Calculations on the reaction Hf* + 2 BF3(g) → [2 B in Hf's place, with 2 F adsorbed]* + HfF4(g) at a top Hf atom (originally bonded to 6 O) on bare monoclinic HfO2(-111) (1.31 nm² cell) with ωB97M-V//r2SCAN+rVV10 (remark: not checked against measurements) yield a reaction energy of the conversion of -1.95 eV.

With r2SCAN+rVV10, we obtain for the etch step (*O)(*Si)(*SiCl)SiCl + Cl2(g) → (*O)(*Si)SiCl2 + *SiCl2 (Cl2 breaking the Si-Si dimer bond; O inserted in one of its back bonds) on Cl-terminated Si(100)-(2×1) (one Cl per dimer atom) (A_cell = 1.18 nm²) (remark: this method missed its lab check on barriers; a lower path may exist) an activation energy from the adsorbed state of 0.58 eV, a TS energy relative to isolated reactants of 0.37 eV and a ΔE‡_overall (maximum of Ej − Ei with state j after state i) of 0.58 eV.

Calculations on (1-ethyl-1,4-cyclohexadiene)(ethylbenzene)ruthenium adsorbed on a full inhibitor layer of 3-hexyne (bound by hexyne → C6H9* + ½ H2; 3.2 per nm²) on clean Ru(0001) (in-plane cell area 1.57 nm²) with rev-vdW-DF2//r2SCAN+rVV10 (remark: not checked against measurements) yield an adsorption energy of the intact molecule, negative when bound of -0.67 eV.

Calculations on interstitial C next to interstitial C in 4H-SiC (P63mc) (4H polytype, charge 0, Cs symmetry, local vibrational mode: the highest of 7, shared by the defect's C and C) with PBEsol at r2SCAN's lattice yield a ν_harm of 1583 cm⁻¹.

With HSE06-D3(BJ)//r2SCAN+rVV10, we obtain for the reaction [C2H3O2]* + Hf(NO3)4 → NO3* + [C2H3O2]Hf(NO3)3 at a full inhibitor layer of acetic acid (bound by AcOH + OH* → C2H3O2* + H2O; 3.4 per nm²), less one molecule per cell, on amorphous SiO2 with 4.1 OH/nm² (in-plane cell area 1.45 nm²) (remark: not checked against measurements; one patch of a glass that a learned potential made; the slab has a lower form) an ETS relative to the separated reactants of 0.98 eV, an activation barrier from the adsorbed state of 2.22 eV, a final-state energy with products adsorbed, relative to reactants at infinite separation of -0.27 eV and an E(separated products) − E(separated reactants) of 0.21 eV.

Calculations on the band of the O-H stretch of OH bonded to two Zr (the higher in wavenumber of 2 such; one mode per cell) at the reacting site after the step O-H* + MoO2Cl2 → O-MoO2Cl* + HCl on hydroxylated monoclinic ZrO2(-111) (bridging OH density 4.5 nm⁻²) (1.3 nm² per periodic cell) with GGA-PBEsol (remark: the product may have lower forms) yield a mean internuclear distance r of the bonds taking part in the stretch of 0.969 Å.

Calculations on SiH2OCH(CH3)2* → CH3CH(CH3)O* + SiH2* on Si-terminated C54-TiSi2(111) with optB88-vdW//rev-vdW-DF2 (remark: not checked against measurements) yield a reaction energy for separately adsorbed reactants and products of 0.22 eV.

With RPBE on rescaled r2SCAN geometries, we obtain for a single O atom inserted into amorphous Ti37Al27C36 (ensemble average over cells, no zero-point contribution) (remark: not checked against measurements; the glass itself settled at a site, which makes this unsure; a site's energy may be too low, if the glass itself settled; a most stable site has a host atom moved to another place, and a lower one may have been missed; for H in metallic glasses such barriers are mostly above the measured ones; a learned potential made the glass) a diffusion barrier of 1.46 eV.

With HISS, we obtain for self-trapped holes (a peroxide at charge +2) in amorphous InGaZnO4 of low density (5.53 g/cm³) (on atoms within a few Å of an O site at the top of the valence band, originally bonded to Ga at 1.83 Å, Zn at 1.90 Å, Zn at 1.91 Å, Fermi level at the conduction band minimum, against the perfect film) (remark: a learned potential made the glass; not checked against measurements, and a related check on crystals missed; a single hole may be bound too weakly; one site in one model) a formation energy in charge state +1 of 2.77 eV.

With LC-ωPBE-D3(BJ)/SMD//B3LYP-D4 with no outer waters, we obtain for the aqueous conversion of [In(C2H4NO2)(H2O)4]²⁺ (octahedral, singlet, ligand bound by 1 amine N and 1 carboxyl O) to [In(C2H4NO2)(H2O)5]²⁺ (capped trigonal prismatic, singlet, ligand bound by 1 amine N and 1 carboxyl O) (balanced by liquid water; ligand, in any protonation state: glycinate) (remark: not checked against measurements) a ΔG⦵ at 25 °C of 24.0 kJ mol⁻¹.

With r2SCAN+rVV10, we obtain for SiHMe3 adsorbed on a free monolayer of h-BN (coverage 0.74 per nm², intact) an adsorbate charge state from Bader charge analysis (net charge, electron gain negative) of -0.01 e and a vacuum energy level shift on adsorption of 0.17 eV.

Calculations on the reaction CH2NH* → CH2* + NH* on Al-terminated γ-TiAl(110) with harmonic transition-state theory on optB88-vdW//rev-vdW-DF2 (remark: the same calculation in rev-vdW-DF2 missed its lab check on barriers) yield a base-10 logarithm of the forward reaction rate constant in s⁻¹ at 200 °C of 7.4, a base-10 logarithm of the forward reaction rate constant in s⁻¹ at 300 °C of 8.5, a base-10 logarithm of the forward reaction rate constant in s⁻¹ at 400 °C of 9.2, a log₁₀(k_−1/s⁻¹), reverse step, per site with θ = 1 for each reacting adsorbate, T = 300 °C of -5.2 and a log10 γ at 300 °C, γ = reaction probability per gas-surface collision of 0.0.

With CCSD(T)//ωB97X-D3(BJ), we obtain for the gas-phase ion-pair formation e⁻ + InCpMe → InCp⁺ + CH3⁻ + e⁻ (remark: not checked against measurements) a 0 K thermochemical threshold energy of 7.97 eV.

Calculations on Zr4Al3 (P6/mmm) (off-stoichiometric, +0.2 at.% Zr) with RPBE + dilute-defect thermodynamics (remark: the same calculation in r2SCAN missed its lab check on diffusion in compounds) yield a c-axis effective activation energy for diffusion mediated by Zr vacancies at 300 °C, E_f + Em of 2.90 eV.

With r2SCAN-D4//ωB97X-D3(BJ), we obtain for the gas-phase dissociative electron attachment e⁻ + ScMe2 → ScMe + CH3⁻ (remark: not checked against measurements) a 0 K thermochemical threshold energy of 2.69 eV.

Calculations on a (100) superlattice of rutile TiO2 and SnO2 (3 and 1 cation planes in turn, stress-free, space group P2) with GGA-PBEsol (remark: not checked against measurements) yield a calculated band gap of 2.05 eV.

Calculations on a surface O atom (bonded to 3 Al, and to W of the adsorbate; 0.1 Å below the adsorbate-free surface's top heavy atom) beside intact adsorbed W(NtBu)2(NMe2)2 on clean (0001)-oriented α-Al2O3 surface (surface coverage 0.73 nm⁻²) with r2SCAN on r2SCAN+rVV10 geometries yield a Q_Bader of O (ground state) of -1.63 e and a Bader charge on core-ionised O, counting the hole's positive charge of -0.94 e.

Calculations on nitrogen at the coincidence-lattice interface between the (0001) face of Ru and the (001) face of TiN (solute coverage 1 atom per 1.01 nm², 16:11 coincidence cell, 4.3° rotation, TiN strained 3.1% and -0.2%) with RPBE (remark: the same calculation in r2SCAN missed its lab check; an idealized interface, with no sites tried inside the TiN) yield a Rice-Wang change in work of separation per solute atom, solute on the Ru fracture surface (negative if embrittling) of -1.87 eV.

Calculations on the gas-phase TS for protolytic formation of AlH(CH3)I from AlH(CH3)2 and HI with release of CH4 (singlet pathway) with ωB97X-D3(BJ) yield a r(H–C) for the bond being formed of 1.74 Å and a Mayer bond order of the incipient H···C bond of 0.16.

With ωB97M-V//ωB97X-D3(BJ), we obtain for the gas-phase dissociation SnMe3(OMe)⁻ → SnMe3 + OCH3⁻ (remark: not checked against measurements; the ion is at best metastable) a ΔE_diss(0 K) of 1.66 eV.

With LC-ωPBE-D3(BJ)/SMD//B3LYP-D4, we obtain for the aqueous cleavage of the Si-Ge bond of Si(OSiH3)3-GeH3 (a cluster model of SiGe under its native oxide) by F⁻ (3 further explicit waters, etchant at 1 mol/L, associative path) (remark: this method missed its lab check; in ωB97M-V/SMD it lies below a neighboring minimum, so is no barrier from that side) a G(TS1) − G(separated reactants) for Si–F formation at 25 °C of 50.2 kJ mol⁻¹.

With transition-state theory on rev-vdW-DF2//r2SCAN+rVV10, we obtain for the reaction [C4H9S]* + MoO2(acac)2 → acac* + [C4H9S]MoO2(acac) (MoO2(acac)2 = bis(acetylacetonato)dioxomolybdenum) at a full inhibitor layer of butanethiol (bound by BuSH → C4H9S* + ½ H2; 5.9 per nm²), less one molecule per cell, on clean Mo(110) (1.54 nm² slab cell, gas phase at 10 Pa) (remark: not checked against measurements; from a constrained structure, not a true saddle; with estimated vibrations) a log10[k(250 °C)/s⁻¹] for the adsorbed precursor state reacting of -15.6.

With r2SCAN+rVV10//rev-vdW-DF2, we obtain for the formation of Al(N(CH3)2)2* and (Cp)* from Al(N(CH3)2)2(Cp)* on RhAl(110) terminated by both Al and Rh atoms (remark: this method puts whole depositions too far uphill) a reaction energy for separately adsorbed reactants and products of -0.35 eV.

With PBE0-D3(BJ)//ωB97X-D3(BJ), we obtain for gaseous PdBr (name: palladium monobromide) (remark: not checked against measurements; includes a large, rough spin-orbit shift) a vertical ionization potential of 9.23 eV and an adiabatic ionization energy of 9.22 eV.

With optB88-vdW//rev-vdW-DF2, we obtain for the elementary step Si$_2$Cl$_6$* → SiCl$_2$SiCl$_3$* + Cl* on the Ni-terminated (100) surface of δ-Ni$_2$Si (axes b < a < c) (remark: not checked against measurements; a pose with a barely broken bond is lower) a reaction energy for separately adsorbed reactants and products of -1.48 eV.

With HSE06 + transition-state theory with r2SCAN prefactors, we obtain for H interstitial defect in amorphous Ga2O3 (180-atom supercell, sample 5) (remark: a learned potential made the glass; the activation energy is too high, to judge by measurements) a log10 D (cm²/s) at 100 °C, q = +1 of -19.9, a log10 D (cm²/s) at 200 °C, q = +1 of -16.0, a log10 D (cm²/s) at 300 °C, q = +1 of -13.4 and a log10 D (cm²/s) at 400 °C, q = +1 of -11.6.

Calculations on the gas-phase electron-impact dissociative ionization SbHCl2 + e⁻ → H⁺ + SbCl2 + 2e⁻ with CCSD(T)//ωB97X-D3(BJ) (remark: not checked against measurements) yield a 0 K thermochemical threshold energy of 16.21 eV.

With r²SCAN, we obtain for O at the fcc Cu Σ5 (210)[001] symmetric tilt GB (solute concentration at the boundary of 1 atom/0.86 nm²) (remark: only its sign was checked against measurements) a ΔW_sep per solute atom (Rice-Wang), as-cleaved solute site, negative for embrittlement of -0.95 eV and a change in work of separation per unit area (solute left in its as-cleaved position) of -0.18 J/m².

Calculations on the reaction Mo(CO)6 → Mo(CO)5* + CO* at a full inhibitor layer of pyrrole (bound by pyrrole → C4H4N* + ½ H2; 4.7 per nm²) on bare W(110) (1.48 nm² cell) with r2SCAN+rVV10 (remark: not checked against measurements; an unconfirmed saddle; the inhibitors move aside, over an unknown barrier) yield an ETS relative to the separated reactants of 1.04 eV, an activation barrier from the adsorbed state of 1.72 eV and a ΔETS = ETS(with inhibitor) − ETS(without inhibitor), best site on each surface of 6.64 eV.

With PBEsol + Boltzmann transport with a constant mean free path, we obtain for BaAg5 (P6/mmm) (cell and coordinates from the r²SCAN meta-GGA) (remark: not checked against measurements) a [ρ(B) − ρ(0)]/ρ(0) (orbital, B ⊥ J, mean of three axes, Bλ = 100 T nm) of 3.9 %, a [ρ(B) − ρ(0)]/ρ(0) (orbital, B ⊥ J, mean of three axes, Bλ = 1000 T nm) of 76 %, a relative resistivity change from orbital motion in a longitudinal magnetic field, averaged over three axes at Bℓ = 100 T nm of 2.0 % and a relative resistivity change from orbital motion in a longitudinal magnetic field, averaged over three axes at Bℓ = 1000 T nm of 32 %.

Calculations on the band of the N-H stretch of hydrogen-bonded NH bonded to two Si (one mode per cell) at the reacting site after the step N-H* + SiMe3(NMe2) → N-SiMe2(NMe2)* + CH4 on (0001) face of beta-Si3N4 carrying 6.0 NH2 sites and 6.0 NH sites per nm² (1.5 nm² per periodic cell) with GGA-PBEsol (remark: the product may have lower forms) yield a mean internuclear distance r of the bonds taking part in the stretch of 1.042 Å.

With ωB97M-V/SMD//B3LYP-D4, we obtain for the aqueous cleavage of the Si-Ge bond of SiH(OH)2-GeH3 (a cluster model of SiGe) by water (3 further explicit waters, in pure water, associative path) (remark: this method missed its lab check; a lower path may exist; ωB97M-V's barriers for Ge and SiGe are far above those from measured etch rates) a gas-phase electronic energy term in the Gibbs free energy barrier ΔG‡ at 25 °C of 108.1 kJ mol⁻¹, an implicit-solvent correction to the activation free energy at 25 °C of -63.9 kJ mol⁻¹, a ZPE contribution to ΔG‡ at 25 °C of -5.1 kJ mol⁻¹, a thermal enthalpy correction to ΔG‡ (excluding ZPE) at 25 °C of 3.4 kJ mol⁻¹ and an entropic barrier −TΔS‡ at 25 °C of 31.9 kJ mol⁻¹.